HfN (Fm-3m), indium impurity atoms dissolved, chemical potentials bounded by the elemental phases or spontaneous vacancy formation, competing compounds not considered | r²SCAN (remark: this method missed its lab check) | equilibrium activation energy Q for diffusion via Hf vacancies in the Hf-rich limit, measured from its lowest-energy site: 5.40 eV | Q (V_N mechanism, equilibrium, Hf-rich, from the most stable site): 6.05 eV | Q (V_Hf mechanism, equilibrium, N-rich, from the most stable site): 4.52 eV | equilibrium activation energy Q for diffusion via N vacancies in the N-rich limit, measured from its lowest-energy site: 8.70 eV
HfC (Fm-3m), iridium impurity atoms dissolved, chemical potentials bounded by the elemental phases or spontaneous vacancy formation, competing compounds not considered | PBEsol on r2SCAN geometries (remark: the same calculation in r2SCAN missed its lab check) | equilibrium activation energy Q for diffusion via Hf vacancies in the Hf-rich limit, measured from its lowest-energy site: 12.40 eV | Q (V_C mechanism, equilibrium, Hf-rich, from the most stable site): 3.57 eV | Q (V_Hf mechanism, equilibrium, C-rich, from the most stable site): 11.19 eV | equilibrium activation energy Q for diffusion via C vacancies in the C-rich limit, measured from its lowest-energy site: 7.22 eV